formula & method & nearest-neighbor Ta distance at the lowest-energy site [angstrom] & adatom height at the lowest-energy site, relative to the outermost atom of the clean surface [angstrom] & Bader charge at the lowest-energy site [e] & size of the adatom's Hirshfeld spin moment at its lowest-energy binding site [μB] \\
\hline
Sb monomer on Ta(100) & r²SCAN+rVV10 & 2.86 & 1.63 & -1.01 & 0.00 \\